{"formula": "bare (0001) surface of α-Al2O3", "case": "Co atom (bonded to 7 C) of intact adsorbed CoCp(CO)2, surface coverage 0.73 nm⁻²", "xc": "r2SCAN ΔSCF on r2SCAN+rVV10 geometries", "remark": "not checked against measurements; less sure for a transition metal in a compound", "initial-state part of the Co 2p3/2 shift (relative to Co bonded to 7 C in gaseous CoCp(CO)2) [eV]": 1.60}
{"formula": "clean Si(100)-p(2×2) surface with asymmetric dimers", "case": "Co atom (bonded to 6 C, and to Si of the surface) of intact adsorbed CoCp(CO)2, surface coverage 0.85 nm⁻²", "xc": "r2SCAN ΔSCF on r2SCAN+rVV10 geometries", "remark": "not checked against measurements; partly dissociated, with a bond stretched by over 18%; less sure for a transition metal in a compound", "initial-state part of the Co 2p3/2 shift (relative to Co bonded to 7 C in gaseous CoCp(CO)2) [eV]": 1.73}